{"formula": "rock salt magnesium sulfide", "sg": "Fm-3m", "xc": "strained cells' stresses (r2SCAN+rVV10)", "longitudinal modulus, as AMSET was given it [GPa]": 162}
{"formula": "InAsSe", "sg": "Pnma", "xc": "strained cells' stresses (r2SCAN+rVV10)", "longitudinal modulus, as AMSET was given it [GPa]": 40}